Within r2SCAN+SOC, La6CrO12 [R-3] (remark: The undoped crystal's own electrons and holes change the coefficient by 10 μV/K or more up to 10¹⁹ per cm³ at 900 K, and the second set's often at heavier doping and lower temperature too. Those values hang on the gap, and on giving electrons and holes the same relaxation time. r2SCAN usually makes a gap too narrow. HSE06 gives these bands a gap of 2.03 eV; The holes are so heavy that they may hop rather than move in bands, which the calculation assumes) is found to have an intrinsic Seebeck coefficient at 600 K with DOS scattering of 757 μV K⁻¹ and an intrinsic Seebeck coefficient at 900 K with DOS scattering of 548 μV K⁻¹. La5GaSe8 [I-4] was studied in r2SCAN+SOC, where its intrinsic Seebeck coefficient at 900 K with DOS scattering equals -145 μV K⁻¹. tantalum nickel sulfide [Cmcm] was studied in r2SCAN+SOC (remark: The undoped crystal's own electrons and holes change the coefficient by 10 μV/K or more up to 10²⁰ per cm³ at 300 K, up to 10²⁰ at 600 K and up to 10²¹ at 900 K, and the second set's often at heavier doping and lower temperature too. Those values, of which some even have their sign reversed, hang on the gap, and on giving electrons and holes the same relaxation time. r2SCAN usually makes a gap too narrow. HSE06 gives these bands a gap of 0.46 eV), where its intrinsic Seebeck coefficient at 300 K with DOS scattering equals 73 μV K⁻¹, its intrinsic Seebeck coefficient at 600 K with DOS scattering equals 43 μV K⁻¹ and its intrinsic Seebeck coefficient at 900 K with DOS scattering equals 10 μV K⁻¹. BiCdSe2I [C2/m] was studied in r2SCAN+SOC (remark: The undoped crystal's own electrons and holes change the coefficient by 10 μV/K or more up to 10¹⁸ per cm³ at 900 K, and the second set's often at heavier doping and lower temperature too. Those values hang on the gap, and on giving electrons and holes the same relaxation time. r2SCAN usually makes a gap too narrow. HSE06 gives these bands a gap of 1.58 eV), where its intrinsic Seebeck coefficient at 600 K with DOS scattering equals -641 μV K⁻¹ and its intrinsic Seebeck coefficient at 900 K with DOS scattering equals -551 μV K⁻¹.